Simulation summary

At the PBE0-D3(BJ) level, gaseous Ga(OH) shows a Ga-O distance (centre to ligand) of 1.805 Å, an intrinsic atomic orbital charge on the central Ga of 0.48 e and a Bader charge on the central Ga of 0.70 e. According to B3LYP-D4/C-PCM, the first transition state in the aqueous cleavage of the Ga-O bond of GaF2(H2O)-OGa(OH)2(H2O) (a cluster model of Ga2O3) by HCl (3 further explicit waters, etchant at 1 mol/L, its parts already together, a path on which the metal first binds the new group; at this point: Ga-Cl forms) has a Ga-O distance (bond to the leaving group) of 1.912 Å, a magnitude of the imaginary frequency of 71 cm-1, a Ga-Cl distance (forming bond) of 2.909 Å and an angle between the forming bond and the bond to the leaving group of 75 degrees. At the ωB97X-D3(BJ) level, gaseous Ga(acac)⁺ (doublet, cation of: (acetylacetonato)gallium) shows a Ga-O distance (center to ligand) of 1.843 Å and a O-Ga-O angle of 100 degrees. According to B3LYP-D4/C-PCM, the first transition state in the aqueous cleavage of the Ga-O bond of Ga(OH)2(H2O)-OIn(OH)2(H2O) (a cluster model of an oxide of In, Ga, Zn or Sn, such as IGZO or ITO) by H3PO4 (3 further explicit waters, etchant at 1 mol/L, a path on which the metal first binds the new group; at this point: Ga-O forms and H transfer) has a Ga-O distance (bond to the leaving group) of 1.951 Å, a magnitude of the imaginary frequency of 722 cm-1, a Ga-O distance (forming bond) of 2.171 Å and an angle between the forming bond and the bond to the leaving group of 85 degrees. According to B3LYP-D4/C-PCM, the second transition state in the aqueous cleavage of the Ga-O bond of Ga(OH)2(H2O)-OIn(OH)2(H2O) (a cluster model of an oxide of In, Ga, Zn or Sn, such as IGZO or ITO) by oxalic acid (3 further explicit waters, etchant at 1 mol/L, a path on which the metal first binds the new group; at this point: 2 H transfers) has a Ga-O distance (bond to the leaving group) of 2.072 Å and a magnitude of the imaginary frequency of 735 cm-1. According to B3LYP-D4/C-PCM, the second transition state in the aqueous cleavage of the Ga-O bond of Ga(OH)2(H2O)-OSi(OH)3 (a cluster model of a silicate of Ga) by HF2⁻ (3 further explicit waters, etchant at 1 mol/L, a path on which the metal first binds the new group; at this point: Ga-F forms) has a Ga-O distance (bond to the leaving group) of 1.843 Å, a magnitude of the imaginary frequency of 99 cm-1, a Ga-F distance (forming bond) of 2.761 Å and an angle between the forming bond and the bond to the leaving group of 85 degrees. According to B3LYP-D4/C-PCM, the second transition state in the aqueous cleavage of the Ga-O bond of [Ga(OH)3-OSi(OH)3]⁻ (a cluster model of a silicate of Ga) by HF2⁻ (3 further explicit waters, etchant at 1 mol/L, a path on which the metal first binds the new group; at this point: Ga-F forms) (remark: continuum solvation is poor at so high a charge) has a Ga-O distance (bond to the leaving group) of 1.861 Å, a magnitude of the imaginary frequency of 54 cm-1, a Ga-F distance (forming bond) of 2.803 Å and an angle between the forming bond and the bond to the leaving group of 84 degrees. At the ωB97X-D3(BJ) level, gaseous Ga(OiPr) (name: isopropoxogallium) shows a Ga-O distance of 1.798 Å. According to B3LYP-D4/C-PCM, the first transition state in the aqueous cleavage of the Ga-O bond of Ga(OH)2(H2O)-OGa(OH)2(H2O) (a cluster model of Ga2O3) by H2O2 (keeping its O-O bond) (3 further explicit waters, etchant at 1 mol/L, a path on which the metal first binds the new group; at this point: Ga-O forms) has a Ga-O distance (bond to the leaving group) of 1.906 Å, a magnitude of the imaginary frequency of 55 cm-1, a Ga-O distance (forming bond) of 2.797 Å and an angle between the forming bond and the bond to the leaving group of 73 degrees. At the B3LYP-D4/C-PCM level, the second transition state in the aqueous cleavage of the Ga-O bond of Ga(OH)2(H2O)-OGa(OH)2(H2O) (a cluster model of Ga2O3) by two HF (3 further explicit waters, etchant at 1 mol/L, its parts already together, a path on which the metal first binds the new group; at this point: Ga-F forms) shows a Ga-O distance (bond to the leaving group) of 1.957 Å, a magnitude of the imaginary frequency of 114 cm-1, a Ga-F distance (forming bond) of 2.716 Å and an angle between the forming bond and the bond to the leaving group of 89 degrees. According to B3LYP-D4/C-PCM, the second transition state in the aqueous cleavage of the Ga-O bond of Ga(OH)F(H2O)-OGa(OH)2(H2O) (a cluster model of Ga2O3) by H3PO4 (3 further explicit waters, etchant at 1 mol/L, a path on which the metal first binds the new group; at this point: Ga-O breaks) has a Ga-O distance (bond to the leaving group) of 2.682 Å and a magnitude of the imaginary frequency of 103 cm-1. At the B3LYP-D4/C-PCM level, the third transition state in the aqueous cleavage of the Ga-O bond of Ga(OH)2(H2O)-OZn(OH)(H2O)2 (a cluster model of an oxide of In, Ga, Zn or Sn, such as IGZO or ITO) by oxalic acid (3 further explicit waters, etchant at 1 mol/L, a path on which the metal first binds the new group; at this point: H transfer) shows a Ga-O distance (bond to the leaving group) of 2.087 Å and a magnitude of the imaginary frequency of 286 cm-1. According to PBE0-D3(BJ), gaseous Ga(OSiMe3)3 has a Ga-O distance (centre to ligand) of 1.755 Å, an intrinsic atomic orbital charge on the central Ga of 1.24 e and a Bader charge on the central Ga of 1.92 e.